We ran LAK with a full core hole on r²SCAN geometries on the O atom (of those within 4 Å) whose 1s level changes most at an O vacancy (charge 0) in am-In2O3 (remark: such values missed their lab check; a learned potential made the glass; most sites may ionize in a larger cell; some sites aren't minima in HSE06; some sites include a lasting rearrangement of the glass) and found that its normalized first moment of the O K-edge absorption spectrum over 528–548 eV (1 eV broadening, calibrated to the measured ZnO peak, 12-site average) is 538.12 eV, its O K-edge absorption centroid (528–548 eV, 1 eV broadening, calibrated to the measured ZnO peak, minimum over 12 sites) is 537.61 eV, its O K-edge NEXAFS centroid position over 528–548 eV, highest among 12 sites, after broadening by 1 eV and aligning to the peak measured for ZnO is 538.62 eV, its 1σ scatter in the centre of gravity of the oxygen K-edge absorption among 12 sites is 0.28 eV, its O K-edge XAS centroid (528–548 eV, 1 eV broadening, calibrated to the measured ZnO peak, averaged over the 5 O sites bonded to 3 In) is 538.15 eV and its O K-edge XAS centroid (528–548 eV, 1 eV broadening, calibrated to the measured ZnO peak, averaged over the 7 O sites bonded to 4 In) is 538.11 eV.
When a random O atom in amorphous indium zinc oxide with an atomic In:Zn ratio of 1:1 (no defects) is calculated with LAK with a full core hole on r²SCAN geometries (remark: such values missed their lab check; a learned potential made the glass), the O K-edge XANES centroid over 528–548 eV, mean of the 10 sites coordinated to 2 In and 2 Zn, with 1 eV broadening and energies calibrated to the measured ZnO peak is 538.42 eV, the O K-edge XANES centroid over 528–548 eV, mean of the 9 sites coordinated to 3 In and 1 Zn, with 1 eV broadening and energies calibrated to the measured ZnO peak is 538.21 eV, the O K-edge XAS centroid (528–548 eV, 1 eV broadening, calibrated to the measured ZnO peak, averaged over the 4 O sites bonded to 4 In) is 538.09 eV and the O K-edge XANES centroid over 528–548 eV, mean of the 4 sites coordinated to 1 In and 3 Zn, with 1 eV broadening and energies calibrated to the measured ZnO peak is 538.33 eV.
When a random O atom in am-Ga2O3 (no defects) is calculated with LAK with a full core hole on r²SCAN geometries (remark: such values missed their lab check; a learned potential made the glass), the normalized first moment of the O K-edge absorption spectrum over 528–548 eV (1 eV broadening, calibrated to the measured ZnO peak, 32-site average) is 538.93 eV, the O K-edge absorption centroid (528–548 eV, 1 eV broadening, calibrated to the measured ZnO peak, minimum over 32 sites) is 538.44 eV, the O K-edge NEXAFS centroid position over 528–548 eV, highest among 32 sites, after broadening by 1 eV and aligning to the peak measured for ZnO is 539.24 eV, the 1σ scatter in the centre of gravity of the oxygen K-edge absorption among 32 sites is 0.19 eV, the O K-edge XAS centroid (528–548 eV, 1 eV broadening, calibrated to the measured ZnO peak, averaged over the 28 O sites bonded to 3 Ga) is 538.93 eV and the O K-edge XAS centroid (528–548 eV, 1 eV broadening, calibrated to the measured ZnO peak, averaged over the 4 O sites bonded to 4 Ga) is 538.89 eV.
We ran r²SCAN with half a core hole on the O atom (of those within 4 Å) whose 1s level changes most at an O vacancy (charge 0) in amorphous In-Ga-Zn oxide (In:Ga:Zn = 10:1:1) (remark: such values missed their lab check; a learned potential made the glass; most sites may ionize in a larger cell; some sites include a lasting rearrangement of the glass) and found that its normalized first moment of the O K-edge absorption spectrum over 528–548 eV (1 eV broadening, calibrated to the measured ZnO peak, 14-site average) is 538.24 eV, its O K-edge absorption centroid (528–548 eV, 1 eV broadening, calibrated to the measured ZnO peak, minimum over 14 sites) is 537.89 eV, its O K-edge NEXAFS centroid position over 528–548 eV, highest among 14 sites, after broadening by 1 eV and aligning to the peak measured for ZnO is 538.64 eV, its 1σ scatter in the centre of gravity of the oxygen K-edge absorption among 14 sites is 0.22 eV, its O K-edge XANES centroid over 528–548 eV, mean of the 3 sites coordinated to 2 In and 1 Ga, with 1 eV broadening and energies calibrated to the measured ZnO peak is 538.48 eV and its O K-edge XAS centroid (528–548 eV, 1 eV broadening, calibrated to the measured ZnO peak, averaged over the 5 O sites bonded to 4 In) is 538.04 eV.
We ran LAK with a full core hole on r²SCAN geometries on the O atom (of those within 4 Å) whose 1s level changes most at an O vacancy (charge 0) in amorphous InGaZnO4 quenched at 3 K/ps (remark: such values missed their lab check; a learned potential made the glass; some sites include a lasting rearrangement of the glass) and found that its normalized first moment of the O K-edge absorption spectrum over 528–548 eV (1 eV broadening, calibrated to the measured ZnO peak, 16-site average) is 538.51 eV, its O K-edge absorption centroid (528–548 eV, 1 eV broadening, calibrated to the measured ZnO peak, minimum over 16 sites) is 537.94 eV, its O K-edge NEXAFS centroid position over 528–548 eV, highest among 16 sites, after broadening by 1 eV and aligning to the peak measured for ZnO is 539.07 eV, its 1σ scatter in the centre of gravity of the oxygen K-edge absorption among 16 sites is 0.31 eV, its O K-edge XANES centroid over 528–548 eV, mean of the 3 sites coordinated to 2 Ga and 2 Zn, with 1 eV broadening and energies calibrated to the measured ZnO peak is 538.34 eV and its spectral center of mass of the oxygen K-edge XAS within 528–548 eV, after 1 eV broadening and alignment to the measured ZnO peak, mean over the 5 oxygen sites whose bonded neighbors are 1 indium, 1 gallium and 1 zinc is 538.64 eV.
We ran r²SCAN with a full core hole on a hydroxyl's O at interstitial H (charge +1) in amorphous mixed oxide of indium, gallium and zinc in the atomic proportions 1:2:1 (remark: such values missed their lab check; a learned potential made the glass; some sites include a lasting rearrangement of the glass) and found that its O K-edge NEXAFS centroid position over 528–548 eV, highest among 15 sites, after broadening by 1 eV and aligning to the peak measured for ZnO is 540.01 eV, its 1σ scatter in the centre of gravity of the oxygen K-edge absorption among 15 sites is 0.25 eV, its O K-edge XAS onset shift vs. the same atom without the defect (mean of 15 sites) is 1.65 eV, its O K-edge XANES onset shift vs. the same atom without the defect (min of 15 sites) is 0.85 eV, its shift of the O K-edge absorption threshold with respect to the same atom in the absence of the defect, maximum across 15 sites is 2.42 eV and its standard deviation (1σ) of the O K-edge absorption onset shift over 15 sites is 0.47 eV.
We ran r²SCAN with half a core hole on the O atom (of those within 4 Å) whose 1s level changes most at an O vacancy (charge 0) in amorphous indium gallium oxide with an atomic In:Ga ratio of 1:1 (remark: such values missed their lab check; a learned potential made the glass; some sites may ionize in a larger cell; some sites aren't minima in HSE06; some sites include a lasting rearrangement of the glass) and found that its O K-edge NEXAFS centroid position over 528–548 eV, highest among 16 sites, after broadening by 1 eV and aligning to the peak measured for ZnO is 539.52 eV, its 1σ scatter in the centre of gravity of the oxygen K-edge absorption among 16 sites is 0.45 eV, its O K-edge XAS onset shift vs. the same atom without the defect (mean of 16 sites) is -0.34 eV, its O K-edge XANES onset shift vs. the same atom without the defect (min of 16 sites) is -0.70 eV, its shift of the O K-edge absorption threshold with respect to the same atom in the absence of the defect, maximum across 16 sites is 0.10 eV and its standard deviation (1σ) of the O K-edge absorption onset shift over 16 sites is 0.28 eV.
When the O atom (of those within 4 Å) whose 1s level changes most at an O vacancy (charge 0) in amorphous mixed oxide of indium, gallium and zinc in the atomic proportions 1:1:4 is calculated with r²SCAN with a full core hole (remark: such values missed their lab check; a learned potential made the glass; some sites may ionize in a larger cell; some sites include a lasting rearrangement of the glass), the normalized first moment of the O K-edge absorption spectrum over 528–548 eV (1 eV broadening, calibrated to the measured ZnO peak, 16-site average) is 538.55 eV, the O K-edge absorption centroid (528–548 eV, 1 eV broadening, calibrated to the measured ZnO peak, minimum over 16 sites) is 537.85 eV, the O K-edge NEXAFS centroid position over 528–548 eV, highest among 16 sites, after broadening by 1 eV and aligning to the peak measured for ZnO is 538.83 eV, the 1σ scatter in the centre of gravity of the oxygen K-edge absorption among 16 sites is 0.26 eV, the O K-edge XANES centroid over 528–548 eV, mean of the 4 sites coordinated to 1 Ga and 3 Zn, with 1 eV broadening and energies calibrated to the measured ZnO peak is 538.54 eV and the O K-edge XAS centroid (528–548 eV, 1 eV broadening, calibrated to the measured ZnO peak, averaged over the 4 O sites bonded to 4 Zn) is 538.52 eV.